First-principles data

formula	symmetry	theory	lowest optical phonon at the zone centre (negative if imaginary) [cm⁻¹]	mean electronic relative permittivity
N8Si3Zr3	P-6, No. 174	PBE	-100.6	5.965